First-principles data

## Fe$_{2}$SbAs in Pmmn
r2SCAN meta-GGA results
ρ$_{calc}$: 7.70 g/cm^3
signed distance to the hull of all other phases (positive above): 77 meV per atom
cohesive energy E$_{c}$: 3.66 eV/atom
N(E$_{F}$): 0.64 per eV per atom

## Sr$_{2}$RuN$_{2}$ in I4/mmm
r2SCAN meta-GGA results
ρ$_{calc}$: 5.26 g/cm^3
signed distance to the hull of all other phases (positive above): 61 meV per atom
cohesive energy E$_{c}$: 4.50 eV/atom
N(E$_{F}$): 0.12 per eV per atom